PBEsol + spin-orbit coupling gives Au4Al3 [I4/mmm] an electrical resistivity along the a axis at room temperature of 19 micro-ohm cm and a c-axis resistivity at room temperature of 26 micro-ohm cm.

PBEsol + spin-orbit coupling predicts that Ta2V3Si [P63/mmc] has an electrical resistivity along the a axis at room temperature of 78 micro-ohm cm and a c-axis resistivity at room temperature of 52 micro-ohm cm.

r2SCAN gives phi-AgIn2 an electrical resistivity along the a axis at room temperature of 13 micro-ohm cm and a c-axis resistivity at room temperature of 14 micro-ohm cm.

r2SCAN predicts that the lithium copper phosphide LiCu2P2 [I4/mmm, No. 139] has an electrical resistivity along the a axis at room temperature of 11 micro-ohm cm and a c-axis resistivity at room temperature of 8.5 micro-ohm cm.

r2SCAN predicts that Zr2Pd3Cu [P4mm] has an electrical resistivity along the a axis at room temperature of 9.8 micro-ohm cm and a c-axis resistivity at room temperature of 16 micro-ohm cm.

r2SCAN gives ThCr2Si2-type SrRh2As2 an electrical resistivity along the a axis at room temperature of 51 micro-ohm cm and a c-axis resistivity at room temperature of 51 micro-ohm cm.

r2SCAN predicts that the titanium tantalum boride TiTaB2 [Amm2, No. 38] has an electrical resistivity along the a axis at room temperature of 6.6 micro-ohm cm, a ρ (I ∥ b) at room temperature of 19 micro-ohm cm and a c-axis resistivity at room temperature of 20 micro-ohm cm.

PBEsol + spin-orbit coupling predicts that intermetallic ThRh2 [P63/mmc, No. 194] has an electrical resistivity along the a axis at room temperature of 60 micro-ohm cm and a c-axis resistivity at room temperature of 80 micro-ohm cm.

PBEsol gives Co6Ge2B [Amm2, No. 38] an electrical resistivity along the a axis at room temperature of 84 micro-ohm cm, a ρ (I ∥ b) at room temperature of 370 micro-ohm cm and a c-axis resistivity at room temperature of 370 micro-ohm cm.

PBEsol + spin-orbit coupling gives intermetallic YZnSn2 [P4/nmm, No. 129] an electrical resistivity along the a axis at room temperature of 27 micro-ohm cm and a c-axis resistivity at room temperature of 51 micro-ohm cm.

r2SCAN predicts that CaSc2Pd3 [P4/mmm] has an electrical resistivity along the a axis at room temperature of 10 micro-ohm cm and a c-axis resistivity at room temperature of 11 micro-ohm cm.

r2SCAN gives the neodymium cobalt silicide NdCoSi2 [Cmcm, No. 63] an electrical resistivity along the a axis at room temperature of 31 micro-ohm cm, a ρ (I ∥ b) at room temperature of 100 micro-ohm cm and a c-axis resistivity at room temperature of 22 micro-ohm cm.

r2SCAN predicts that intermetallic ErMgSn [I4/mmm, No. 139] has an electrical resistivity along the a axis at room temperature of 20 micro-ohm cm and a c-axis resistivity at room temperature of 46 micro-ohm cm.

r2SCAN predicts that DyPd2Ge2 [I4/mmm] has an electrical resistivity along the a axis at room temperature of 32 micro-ohm cm and a c-axis resistivity at room temperature of 12 micro-ohm cm.

r2SCAN gives Pr7Pt3 [P63mc] an electrical resistivity along the a axis at room temperature of 300 micro-ohm cm and a c-axis resistivity at room temperature of 230 micro-ohm cm.

PBEsol + spin-orbit coupling gives Sc3IrZn3Ge2 [P-62m] an electrical resistivity along the a axis at room temperature of 48 micro-ohm cm and a c-axis resistivity at room temperature of 58 micro-ohm cm.